According to harmonic transition-state theory on optB88-vdW//rev-vdW-DF2, the surface reaction CF2_ads → CF_ads + F_ads on single-crystal Ir(111) (remark: the same calculation in rev-vdW-DF2 missed its lab check on barriers) has a log10 of the forward rate constant in s⁻¹ at 200 °C of 9.4, a log10 of the forward rate constant in s⁻¹ at 300 °C of 10.0, a log10 of the forward rate constant in s⁻¹ at 400 °C of 10.4 and a log10(k_rev/s⁻¹) at 300 °C, per site at unit coverages of 4.7.
According to harmonic transition-state theory on RPBE//rev-vdW-DF2, AlI4* -> AlI3* + I* on γ-TiAl(110) with Al termination (remark: a reactant or product has no intact minimum) has a log10 of the forward rate constant in s⁻¹ at 200 °C of 12.3, a log10 of the forward rate constant in s⁻¹ at 300 °C of 12.3 and a log10 of the forward rate constant in s⁻¹ at 400 °C of 12.3.
At the harmonic transition-state theory on RPBE//rev-vdW-DF2 level, the CHCHCH* → C2H2* + CH* step on the Si-terminated PtSi(011) surface, indexed with b < a < c (remark: the surface itself rearranges) shows a log10 of the forward rate constant in s⁻¹ at 200 °C of -13.4, a log10 of the forward rate constant in s⁻¹ at 300 °C of -8.7, a log10 of the forward rate constant in s⁻¹ at 400 °C of -5.4 and a log10(k_rev/s⁻¹) at 300 °C, per site at unit coverages of 2.1.
According to harmonic transition-state theory on RPBE//rev-vdW-DF2, the decomposition step of surface-bound cyclic CCHCH(O)CH2CH2CH to cyclic CCCH2CH2CH(O)CH plus adsorbed H on W(110) has a log10 of the forward rate constant in s⁻¹ at 200 °C of 10.6, a log10 of the forward rate constant in s⁻¹ at 300 °C of 11.1, a log10 of the forward rate constant in s⁻¹ at 400 °C of 11.5 and a log10(k_rev/s⁻¹) at 300 °C, per site at unit coverages of 2.4.